scheelite-type ReRbO₄
functional: r²SCAN
ΔH_f: -2.0 eV per atom
observed: formation enthalpy = -1102.9 kJ/mol (298 K)

Mn₂MgF₆ [C2/m]
functional: GGA-PBE
ΔH_f: -2.7 eV per atom